Computed values

According to DFT (PBEsol), a neutral selenium vacancy defect (v_Se) in Lu2O2Se [P63/mmc, #194] (30-site supercell, all Δμ = 0 relative to the elemental phases) has a formation energy of 4.28 eV.
At the r2SCAN+rVV10 level, a neutral indium vacancy defect (v_In) (site 6 of 6) in In3PAs2 [P3m1, #156] (48-site supercell, all Δμ = 0 relative to the elemental phases) (remark: doubtful: it includes the strain energy of another functional's geometry) shows a formation energy of 3.73 eV.
At the DFT (PBEsol) level, a neutral cesium vacancy defect (v_Cs) in Cs2BaSn2Te4 [C2/m, #12] (27-site supercell, all Δμ = 0 relative to the elemental phases) shows a formation energy of 2.49 eV.
According to DFT (PBEsol), a neutral gallium-on-zirconium antisite defect (Ga_Zr) (site 3 of 4) in Zr8Ga4CN3 [P-3m1, #164] (48-site supercell, all Δμ = 0 relative to the elemental phases) has a formation energy of 3.03 eV.
At the DFT (r2SCAN) level, a neutral germanium-on-palladium antisite defect (Ge_Pd) in SrPdRhGe2 [I-4m2, #119] (25-site supercell, all Δμ = 0 relative to the elemental phases) shows a formation energy of 1.53 eV.
According to DFT (PBEsol), a neutral thallium vacancy defect (v_Tl) in Tl2Au4S3 [Pmmn, #59] (36-site supercell, all Δμ = 0 relative to the elemental phases) has a formation energy of 1.42 eV.
At the DFT (r2SCAN) level, a neutral phosphorus self-interstitial (P_i) in YZrP2 [R-3m, #166] (28-site supercell, all Δμ = 0 relative to the elemental phases) shows a formation energy of 3.56 eV.
At the mBEEF level, a neutral hydrogen interstitial (H_i) in AgAl7 [R-3m, #166] (32-atom host supercell, Ag-rich regime) (remark: doubtful: it includes the strain energy of another functional's geometry) shows a formation energy of 0.82 eV.
At the r2SCAN+SOC level, a neutral silicon self-interstitial (Si_i) in Ge11Si [R3, #146] (48-atom host supercell, Si-rich regime) (remark: doubtful: it includes the strain energy of another functional's geometry) shows a formation energy of 4.09 eV.
According to hybrid DFT (HSE06), a neutral rhodium vacancy defect (v_Rh) (next to 4 Ni and 8 Rh) in Rh4Ni [I4/mmm, #139] (25-atom host supercell, Rh-rich regime) (remark: doubtful: it includes the strain energy of another functional's geometry) has a formation energy of 1.89 eV.
According to SevenNet-l3i5 (machine-learned potential), a neutral Nb vacancy (site 2 of 2) in ZrNb5N6 [R32] (48-atom cell, from the pure elements) has a formation energy of 2.11 eV.
At the PET-MAD-S 1.6 (machine-learned potential) level, a neutral Sn vacancy (site 2 of 2) in Sn2Pt2S3Se5 [P3m1] (48-atom cell, from the pure elements) (remark: doubtful: it includes the strain energy of another functional's geometry) shows a formation energy of 4.37 eV.